r2SCAN+rVV10 predicts that the etch step (*Si)SiCl3 + Cl2(g) → *SiCl + SiCl4(g) (Cl2 breaking the last Si-Si back bond; once the site has reacted with 2 Cl2) on silicon (100)-(2×1) with a single chlorine on each dimer atom (1.18 nm² supercell) (remark: not checked against measurements; includes the strain of a crowded layer) has a ΔE_rxn (separated reactants → separated products) of -4.52 eV.
r2SCAN+rVV10//rev-vdW-DF2 gives *AlH₃ → *AlH₂ + *H on the Al/Ir-terminated IrAl(110) facet (remark: this method puts whole depositions too far uphill; a bond is so stretched that an adsorbate may be little more than its pieces) a reaction energy with each species adsorbed separately of -0.19 eV.
ωB97M-V//r2SCAN+rVV10 gives the reaction Ge-H* + HfCl4 → Ge-HfCl3* + HCl on Si₀.₅Ge₀.₅(100)(2×1) at 1 ML H coverage (one H on each dimer atom) (surface cell area 1.22 nm²) (remark: not checked against measurements; one random arrangement of the alloy) a reaction energy from the separated reactants to the adsorbed products of 0.72 eV, a ΔE_rxn (separated reactants → separated products) of 1.13 eV and a product desorption energy of 0.41 eV.
RPBE//r2SCAN+rVV10 gives the etch step *W + *F → WF(g) (the W is an adatom, and takes F from the terrace) on W(110) whose terrace holds 0.9 F atoms per nm² (1.13 nm² supercell) (remark: not checked against measurements; a structure isn't fully relaxed) a reaction energy with the adsorbed products as the final state of 0.02 eV.
rev-vdW-DF2 gives Al(N(CH₃)₂)2Cl* → Al(N(CH₃)₂)2* + Cl* on the Al-terminated γ-TiAl(110) surface (remark: this method puts whole depositions too far uphill) a reaction energy with each species adsorbed separately of 0.32 eV.
rev-vdW-DF2 predicts that the reaction Ru(C2H5)Cp(CO)2* → Ru(C2H4)Cp(CO)2* + H* on Ru(10-15) (remark: this method puts whole depositions too far uphill) has a reaction energy with each species adsorbed separately of -1.53 eV.
HSE06-D3(BJ)//r2SCAN+rVV10 gives the reaction Ga(CH3)3(g) → Ga(CH3)2* + CH3* (dissociative adsorption) at two atoms of one trimer (bare As and bare As) on (2×2) reconstruction of clean GaAs(111)B (1.66 nm² supercell) (remark: not checked against measurements; other bonds change too) a reaction energy relative to the separated reactants of -0.02 eV.
RPBE//rev-vdW-DF2 gives the reaction Ti(N(CH3)2)2(NH3)* → Ti(HN(CH3)2)(N(CH3)2)(NH2)* on N/Ti-terminated TiN(100) (remark: this method puts whole depositions too far uphill) a reaction energy with each species adsorbed separately of -0.24 eV.
optB88-vdW//rev-vdW-DF2 predicts that SiH₂F* dissociation to SiHF* + H* on Ni-terminated δ-Ni₂Si(100) (cell axes ordered b < a < c) (remark: not checked against measurements) has a reaction energy with each species adsorbed separately of 0.34 eV.
r2SCAN+rVV10//rev-vdW-DF2 gives Rh(CH₂CHCH₂)* -> Rh(CH₂CCH₂)* + H* on RhSi(011) with the MnP structure, Si-terminated, in the b < a < c setting (remark: this method puts whole depositions too far uphill) a reaction energy with each species adsorbed separately of 0.66 eV.
RPBE//rev-vdW-DF2 predicts that Co(NO)* → Co* + NO* on the Al/Co-terminated (110) surface of CoAl (remark: this method puts whole depositions too far uphill; may include the slab's own magnetism; the program warned about an electronic state) has a reaction energy with each species adsorbed separately of 0.12 eV.
RPBE//rev-vdW-DF2 gives the reaction cyclo[C(CH2CH3)(SiCl2)CHCHCHCH]* → (EtCp)* + SiCl2* on Si-terminated NiSi2(111) (remark: not checked against measurements) a reaction energy with each species adsorbed separately of -0.29 eV.
r2SCAN+rVV10//rev-vdW-DF2 predicts that the CNCO* fragmentation step giving CN* + CO* on an Co(0001) slab (remark: not checked against measurements) has a reaction energy with each species adsorbed separately of -1.38 eV.
PBE0-D3(BJ) on r2SCAN+rVV10 geometries gives the reaction Si-C + NH3 → Si-NH2 + H-C of one molecule with one Si-C bond in non-crystalline silicon oxycarbide containing 9 atom % C but no H (simulation cell Si₄₂C₁₀O₆₄) (one typical bond, r(Si–C) = 1.89 Å, CN(attacked Si) = 3 O + 1 C, CN(leaving C) = 4 Si, θ at C = 107°, 114°, 117° relative to the bond) (remark: the same calculation in r2SCAN+rVV10 missed its lab check on reaction energies; the glass is a bond-switching model) a reaction energy ΔE referenced to the isolated molecule and the bare glass, negative if favorable of 1.66 eV.
ωB97M-V//r2SCAN+rVV10 gives the reaction O-H* + BCl3 → O-BCl2* + HCl on methyl-functionalized amorphous SiO₂ (model of SiOCH) with 2.8 Si-CH₃/nm² and 1.4 OH/nm² (surface cell area 1.45 nm²) (remark: not checked against measurements; one patch of a glass that a learned potential made; the slab may have a lower form) a reaction energy from the separated reactants to the adsorbed products of -0.85 eV, a ΔE_rxn (separated reactants → separated products) of -0.74 eV and a product desorption energy of 0.11 eV.
r2SCAN+rVV10//rev-vdW-DF2 gives the step in which adsorbed CCCHCHCHO and adsorbed O react to give adsorbed CCCHCCHO and adsorbed OH on Cu(111) (remark: not checked against measurements) a reaction energy with each species adsorbed separately of -0.34 eV.
ωB97M-V//r2SCAN+rVV10 gives the reaction N-H* + Mo(NtBu)2(NMe2)2 → N-Mo(NtBu)2(NMe2)* + HNMe2 (Mo(NtBu)2(NMe2)2 = bis(tert-butylimido)bis(dimethylamido)molybdenum) on amorphous Si₃N₄ film surface with NH₂ and NH site densities of 4.3 and 4.3 nm⁻², respectively (surface cell area 2.33 nm²) (remark: not checked against measurements; its edge-sharing tetrahedra may be unusually reactive; one patch of a glass that a learned potential made; the gaseous product is hardly bound there; the slab has a lower form) a reaction energy from the separated reactants to the adsorbed products of -0.79 eV.
RPBE//rev-vdW-DF2 predicts that SiClI₃* → SiI₃* + Cl* on the Si-terminated CoSi₂(111) surface (remark: not checked against measurements) has a reaction energy with each species adsorbed separately of -0.62 eV.
r2SCAN+rVV10 predicts that the reaction CH3* + H* → CH4(g) (recombinative desorption) at two neighbouring top atoms (Ga-CH3 and Ga-H) on otherwise H-passivated GaN(0001) slab in which one Si replaces the nearest like top-layer atom not bonded to the reactive site (θ(H) = 3/4, in-plane cell area 1.05 nm²) (remark: not checked against measurements) has a ΔE(ads. products), pre-desorption reaction energy of 2.21 eV.
r2SCAN+rVV10 predicts that the reaction O-H* + O-Hf(NEtMe)3* → (O)2Hf(NEtMe)2* + HNEtMe (later ligand exchange; following O-H* + Hf(NEtMe)4 → O-Hf(NEtMe)3* + HNEtMe; the grafted Hf is bonded to two O of the surface) on monoclinic ZrO₂(-111) ALD starting surface with 4.5 bridging hydroxyls (OH) per nm² (1.33 nm² supercell) (remark: not checked against measurements; other bonds change too) has a ΔE_rxn (separated products) of 1.48 eV and an E_des of the gaseous product of 0.61 eV.
r2SCAN+rVV10 gives the reaction HexSH → C6H13S* + H* (by S-H scission; HexSH = hexanethiol) on clean Mo(110) surface (surface cell area 1.12 nm²) (remark: not checked against measurements) a reaction energy from the separated reactants to the adsorbed products of -4.04 eV.
r2SCAN+rVV10//rev-vdW-DF2 predicts that the dissociation step CHOH(a) → CH(a) + OH(a) on the Si-terminated C49-TiSi₂(021) slab (bulk cell with a < c < b) (remark: not checked against measurements) has a reaction energy with each species adsorbed separately of -2.44 eV.
r2SCAN+rVV10//rev-vdW-DF2 gives the reaction SiH2N(CH3)2* → N(CH3)2* + SiH2* on Si-terminated TaSi2(10-12) (remark: not checked against measurements) a reaction energy with each species adsorbed separately of -0.15 eV.
optB88-vdW//r2SCAN+rVV10 predicts that the reaction Hf(NMe2)4 → Hf(NMe2)3* + NMe2* (Hf(NMe2)4 = tetrakis(dimethylamido)hafnium) at a full inhibitor layer of bis(dimethylamino)dimethylsilane (bound by SiMe2(NMe2)2 + H* → SiC4H12N* + C2H7N; 1.4 per nm²) on Cu₂O(100) with a bridging OH density of 5.6 nm⁻², as a model of the native oxide on Cu (surface cell area 1.43 nm²) (remark: not checked against measurements; in the adsorbed product the ligand only bridges to the surface) has a reaction energy from the separated reactants to the adsorbed products of 0.66 eV.